DFT results

HSE06 on a learned potential's paths gives diffusion of interstitial In in cubic In7GaP8 (F-43m, No. 216) (ion charge: 3, path: the easiest) a migration barrier of 0.96 eV.

CCSD(T) embedded in RPA+ predicts that Mg migration by the interstitial mechanism in AlN (wurtzite, charge +2) (remark: this method missed its lab check) has a migration barrier (within the (0 0 1) plane) of 1.95 eV.

hybrid DFT (HSE06) predicts that Ni replacing Mg in tetragonal MgAl2SiN4 (I-42m, No. 121) has a transition level above valence band (+1/0) of 1.00 eV, a transition level below conduction band (+1/0) of 3.48 eV, a transition level above valence band (0/-1) of 3.55 eV and a transition level below conduction band (0/-1) of 0.93 eV.

DFT (r2SCAN) predicts that a (100) slab of tetragonal La2NiGa12 (P4/nbm, No. 125) (terminated by 2 Ga, with 4 Ga beneath) has a work function of 4.39 eV.

DFT (r2SCAN) predicts that a (001) slab of orthorhombic CaYCuSe2S (Cmcm, No. 63) (terminated by half a layer of CaCuS, with Se beneath) has an outer atoms move out from slab middle (Ca) of -0.70 Å, an outer atoms move out from slab middle (S) of -0.02 Å and an outer atoms move out from slab middle (Cu) of -0.30 Å.

r2SCAN+rVV10 predicts that tetragonal YFeB (P4/nmm, No. 129) has a volume of 15.7 Å³/atom.

DFT (r2SCAN) predicts that the (100) surface of Sr2AgIrO6 (P-1) (ending in O over O and O) has a tensile surface stress averaged over directions of 1.1 N/m.

r2SCAN+rVV10 with HSE06 band edges predicts that As replacing Te in trigonal BiSiTe3 (P-31m, No. 162) has a transition level above valence band (0/-1) of 0.02 eV and a transition level below conduction band (0/-1) of 1.16 eV.

hybrid DFT (HSE06) predicts that a pair made of an O interstitial and Be replacing Si in 4H-SiC (P63mc, No. 186) (remark: Be_Si–O_i can rearrange into a lower defect) has a binding energy (positive if they attract) (Fermi level at the valence band's top) of 2.23 eV, a binding energy (positive if they attract) (Fermi level at mid-gap) of 1.13 eV, a binding energy (positive if they attract) (Fermi level at the conduction band's bottom) of -0.43 eV and a binding energy (positive if they attract) (between neutral defects) of 2.60 eV.

DFT (r2SCAN) gives the random-alloy phase of Ta0.75Mo2.25B2 (P4/mbm, No. 127) a volume of 11.7 Å³/atom.

r2SCAN+U predicts that the (0001) surface of NiSb3(PO4)6 (R3) (ending in Sb over 3 O, from the bulk band edges) has an ionization energy of 7.78 eV.

r2SCAN+rVV10 predicts that a neutral Sb-site vacancy in monoclinic BiSb3S6 (P21/m, No. 11) (2e (0.97, 0.25, 0.69), Sb-rich environment) has a defect formation energy of 2.04 eV.

PBE0 predicts that a pair made of a H interstitial and a Hf-site vacancy in monoclinic HfO2 has a transition level above valence band (-1/-3) of 2.17 eV.

DFT (r2SCAN) predicts that the (010) surface of Y3ZrN4 (Cmmm) (ending in N over 2 Y) has a work function of 1.41 eV.

r2SCAN with HSE06 band edges gives O vacancy in Ba4Hf3O10 (I4/mmm) (site 4e at 0 0 0.07) (remark: further charges may be stable) an emission width at 300 K (hole capture at charge +1) of 0.59 eV.

DFT (r2SCAN) gives a neutral O vacancy in Y3SbO7 (Cmcm) (site 16h at 0.2 0.38 0.53, O-rich) a unrelaxed formation energy of 5.33 eV and a change of net moment of 0.0 μB.

hybrid DFT (HSE06) gives the random-alloy phase of GeTe0.867Se0.133 (R3m, No. 160) a computed band gap with spin-orbit coupling of 0.67 eV, a computed least direct gap of 0.94 eV and a computed gap bowing of -0.22 eV.

r2SCAN with HSE06 band edges predicts that La replacing Ca in cubic Ca2Ge (Fm-3m, No. 225) (optimal growth conditions for forming the defect) has a formation energy with Fermi level in mid gap of -0.27 eV.

DFT (r2SCAN) gives a (001) slab of orthorhombic BaCu2O3 (Cmmm, No. 65) (terminated by half a layer of Ba, with Cu2O3 beneath, from the bulk band edges) an electron affinity of 0.97 eV.

DFT (r2SCAN) predicts that a (001) slab of orthorhombic Ba3In4Sn4 (Immm, No. 71) (Sn-terminated, with 2 In beneath) has a surface energy of 0.53 J/m2.

r2SCAN with HSE06 band edges gives a Pd interstitial in cubic C (Fd-3m, No. 227) a transition level above valence band (+2/+1) of 0.13 eV, a transition level below conduction band (+2/+1) of 5.18 eV, a transition level above valence band (+1/0) of 0.88 eV, a transition level below conduction band (+1/0) of 4.42 eV, a transition level above valence band (0/-1) of 3.81 eV and a transition level below conduction band (0/-1) of 1.50 eV.

r2SCAN with HSE06 band edges predicts that a H interstitial in tetragonal AgHg2AlS4 (I-42m, No. 121) (optimal growth conditions for forming the defect) has a formation energy with Fermi level in mid gap of 0.68 eV.

r2SCAN+rVV10 with HSE06 band edges gives Li on Zn's site in La3ZnGaSe7 (P63) (in the growth that favours it most) a formation energy with Fermi level at valence band top (charge +1) of 1.73 eV, a formation energy with Fermi level at valence band top (charge 0) of 1.09 eV and a formation energy with Fermi level at valence band top (charge -1) of 1.12 eV.

hybrid DFT (HSE06) gives a (221) slab of cubic SrCa3F8 (Pm-3m, No. 221) (terminated by half a layer of F, with 2 Ca beneath, from the bulk band edges) an electron affinity of -0.08 eV.